Simulation summary

S2Se2TiZr (P3m1, #156), substitutional As on the S site (As_S) (next to 3 Ti), 1/8 substitution by r2SCAN+D3(BJ)-ATM (remark: doubtful) -> substitutional energy 2.2 eV
S3Se2Zn5 (Cm, #8), substitutional I on the S site (I_S) (site 2 of 3), 1/9 substitution by LDA (remark: doubtful: it includes the strain energy of another functional's geometry) -> substitutional energy 2.4 eV
CMo3N3Nb (P3m1, #156), substitutional S on the N site (S_N) (site 2 of 3), 1/12 substitution by GGA-PBEsol -> substitutional energy 1.7 eV
Al2NbRu4Ti (R-3m, #166), substitutional Hf on the Nb site (Hf_Nb), 1/4 substitution by PW91 (remark: doubtful: it includes the strain energy of another functional's geometry) -> substitutional energy -0.2 eV
GaInSSe (R3m, #160), substitutional Pb on the In site (Pb_In), 1/7 substitution by PBE+D3(BJ) -> substitutional energy 1.5 eV
Al2GaInO6 (R3, #146), substitutional Si on the Ga site (Si_Ga), 1/4 substitution by PET-OMat-S (machine-learned potential) -> substitutional energy -0.8 eV
MoN2Ti (P-3m1, #164), substitutional C on the N site (C_N), 1/18 substitution by PET-MAD-S 1.6 (machine-learned potential) -> substitutional energy 1.5 eV
InN2Sc (R-3m, #166), substitutional Pb on the Sc site (Pb_Sc), 1/7 substitution by GGA-PBEsol -> substitutional energy 6.8 eV
GeN2OSi (P21, #4), substitutional Ga on the Si site (Ga_Si), 1/6 substitution by r²SCAN (remark: doubtful: it includes the strain energy of another functional's geometry) -> substitutional energy 4.4 eV
PtSe3TeTi, substitutional I on the Te site (I_Te) in a sheet, 1/6 substitution by PET-MAD-S 1.6 (machine-learned potential) -> substitutional energy -0.1 eV
Ba3P (P-31m, #162), substitutional La on the Ba site (La_Ba), 1/18 substitution by GGA-PBEsol -> substitutional energy 0.5 eV
BiCu3S3 (P212121, #19), substitutional Ge on the Bi site (Ge_Bi), 1/4 substitution by GGA-PBE -> substitutional energy 0.2 eV
CGeSi2 (P3m1, #156), substitutional Ga on the Si site (Ga_Si) (3-fold site), 1/18 substitution by GGA-PBEsol -> substitutional energy -1.0 eV
Zn2SeS (P-4m2), I substituting for S, 1 in 8 by GGA-PBE (remark: doubtful) -> substitutional energy 2.0 eV
Li7Sn2 (Cmmm), Cd substituting for Sn (next to 14 Li), 1 in 8 by r²SCAN -> substitutional energy 1.6 eV
C2SiTi (P63mc, #186), substitutional As on the C site (As_C) (next to 1 Si and 3 Ti), 1/16 substitution by GGA-PBEsol (remark: doubtful: it includes the strain energy of another functional's geometry) -> substitutional energy 2.3 eV
cubic trivanadium silicide, substitutional Fe on the vanadium site (Fe_V), 1/24 substitution by GGA-PBEsol -> substitutional energy -0.5 eV
Zn2SiGeAs4 (I-4), In substituting for Si, 1 in 4 by GGA-PBE -> substitutional energy 0.5 eV
BaSrZrGeO6 (F-43m), La substituting for Ba, 1 in 4 by WC (remark: doubtful: it includes the strain energy of another functional's geometry) -> substitutional energy 1.1 eV
GeN4Si2 (Cc, #9), substitutional Bi on the Ge site (Bi_Ge), 1/4 substitution by GGA-PBE (remark: doubtful: it includes the strain energy of another functional's geometry) -> substitutional energy 4.5 eV
Ag3Sn2Zn3 (Pmm2, #25), substitutional Al on the Sn site (Al_Sn) (site 2 of 2), 1/8 substitution by MACE-MPA-0 (machine-learned potential) -> substitutional energy -0.2 eV
MoSSe (Cm, #8), substitutional As on the S site (As_S) (site 4 of 4), 1/8 substitution by r²SCAN (remark: doubtful: it includes the strain energy of another functional's geometry) -> substitutional energy 1.9 eV
GdBi2O4I (P4/mmm), Cd substituting for Gd, 1 in 4 by PET-OMat-S (machine-learned potential) -> substitutional energy 6.9 eV
cadmium dichloride, substitutional Br on the Cl site (Br_Cl) in a sheet, 1/24 substitution by rev-vdW-DF2 (remark: doubtful: it includes the strain energy of another functional's geometry) -> substitutional energy 0.2 eV